Calculated properties

We ran PBEsol on xenotime YPO4 [I41/amd, tetragonal] and found that its G_VRH is 63.94 GPa, its VRH Young's modulus is 167.5 GPa, its single-crystal elastic constant C11 is 271.3 GPa, its single-crystal elastic constant C12 is 31.28 GPa, its single-crystal elastic constant C13 is 97.68 GPa and its single-crystal elastic constant C33 is 364.2 GPa.
When the zirconium molybdenum sulfide ZrMoS4 [Cm, monoclinic] is calculated with GFN1-xTB (tight binding) (remark: doubtful: it relaxed to a cell whose proportions differ from the given one's by over 8%), the G_VRH is 18.82 GPa, the VRH Young's modulus is 50.20 GPa and the Voigt-Reuss-Hill Poisson ratio ν_VRH is 0.334.